First-principles data

α-cristobalite SiO2(101) slab bearing 4.9 single silanols (≡Si-OH) per square nanometer of surface, band of the rock of CH3 bonded to C (the highest in wavenumber of 3 such; 4 modes per cell) at the reacting site after the step O-H* + Mo(NtBu)2(NMe2)2 → O-Mo(NtBu)2(NMe2)* + HNMe2, 1.6 nm² cell; r2SCAN+rVV10 (remark: the product may have lower forms); contrib. of named motion to band: 74 %